compound & space group & system & functional & remark & formation energy per atom [eV/atom] & observed \\
\hline
Mg$_3$LuAl$_2$N$_3$O$_3$ & C2/m & - & AM05 & doubtful: it includes the strain energy of another functional's geometry & -2.02 & - \\
La$_2$MnIr$_3$P$_4$ & P$\bar{4}$m2 & - & SevenNet-0 (machine-learned potential) & - & -0.95 & - \\
Na$_2$N$_2$F & C2/m & - & AM05 & - & -1.25 & - \\
TaW$_3$S$_8$ & P$\bar{6}$m2 & - & r2SCAN+rVV10 & - & -1.03 & - \\
Nb$_2$As$_2$P & Cm & - & DFT (PBEsol) & - & -0.58 & - \\
niobium monosulfide (NbS) & P4/nmm & - & SevenNet-0 (machine-learned potential) & - & -0.96 & - \\
CaCuP & Amm2 & - & r2SCAN meta-GGA & - & -0.96 & - \\
Co2AuAl4 & Imm2 & - & OFR2 & doubtful: it includes the strain energy of another functional's geometry & -0.26 & - \\
Ni$_2$Pd$_2$In$_5$Bi & P3m1 & - & r2SCAN meta-GGA & - & -0.27 & - \\
Mo4S3SeTe4 & P3m1 & - & DFT-LDA & doubtful: it includes the strain energy of another functional's geometry & -0.58 & - \\
V$_3$BC$_3$ & Imm2 & - & PET-OMat-S (machine-learned potential) & - & -0.05 & - \\
ZrSn$_3$S$_7$Te & P3m1 & - & PET-MAD-S 1.6 (machine-learned potential) & doubtful: it includes the strain energy of another functional's geometry & -0.77 & - \\
Hg$_2$ZnSeTe$_2$ & P3m1 & - & MS2 & doubtful: it includes the strain energy of another functional's geometry & -0.25 & - \\
Ca2LaIn9 & I4/mmm & I4/mmm order with 56% unlike pairs & DFT (PBEsol) & - & -0.41 & - \\
Cu$_7$PtIn & Imm2 & - & TM & doubtful: it includes the strain energy of another functional's geometry & -0.07 & - \\
rhombohedral samarium oxyfluoride & - & - & SevenNet-l3i5 (machine-learned potential) & - & -3.85 & - \\
Mn$_4$Fe$_3$Ni & P$\bar{4}$m2 & - & OFR2 & doubtful: it includes the strain energy of another functional's geometry & -0.03 & - \\
In$_2$Ga$_3$As$_2$Sb$_3$ & Imm2 & - & SevenNet-0 (machine-learned potential) & - & -0.18 & - \\
carbon disulfide (CS$_2$) & Pbcn & - & SevenNet-0+D3(BJ) (machine-learned potential) & doubtful: it relaxed to a cell whose proportions differ from the given one's by over 8% & 0.21 & - \\
Sc$_2$GeN & P6$_3$/mmc & - & MACE-MPA-0 (machine-learned potential) & - & -1.32 & - \\
AgInTeS & I2$_1$2$_1$2$_1$ & - & r2SCAN meta-GGA & - & -0.45 & - \\
indium(I) sulfide (In$_2$S) & C2/m & - & r2SCAN meta-GGA & doubtful: it includes the strain energy of another functional's geometry & -0.38 & - \\
InSc$_2$Al$_4$N$_7$ & R3m & - & DFT (PBEsol) & - & -1.26 & - \\
Pb$_2$MgZnSe$_4$ & Pm & - & PET-OMat-S (machine-learned potential) & - & -0.68 & - \\
FeAg$_2$Cu$_3$Sn$_6$ & P3m1 & - & r2SCAN meta-GGA & - & 0.09 & - \\
ZrNb$_3$MoN$_5$ & Imm2 & - & DFT (PBEsol) & - & -1.20 & - \\
C$_{17}$H$_{10}$N$_5$O$_8$Se$_4$ & P$\bar{1}$ & - & rMS-RPBEl & doubtful: it includes the strain energy of another functional's geometry & 0.00 & - \\
Mg2Hg2Zn3CdS8 & Pm & - & DFT (PBEsol) & - & -0.75 & - \\
Y2LuHf3Ir6 & Immm & - & DFT (PBEsol) & - & -0.82 & - \\
TeSe & P1 & - & r2SCAN meta-GGA & doubtful: it relaxed to a cell whose proportions differ from the given one's by over 8% & -0.01 & - \\
SbAgSe$_2$ & R$\bar{3}$m & - & LAK & - & -0.17 & SbAgSe2 (Fm-3m): formation enthalpy -0.236 eV/atom (298 K, EMF) \\
Fe$_5$Pt$_4$Ni & Pmmm & - & HSE06 hybrid DFT & doubtful: it includes the strain energy of another functional's geometry & -0.43 & - \\